{"compound": "CdTe", "system": "tantalum atom occupying a cadmium lattice site (TaCd), charge +3, atom: Cd with 4 Te at 2.80 to 3.10 Å, 4.8 Å from the defect", "method": "HSE06 ΔSCF on r2SCAN geometries", "remark": "such values missed their lab check, which had only other elements", "EB(Cd 3d) − EB(Cd 3d, perfect crystal) [eV]": 0.87}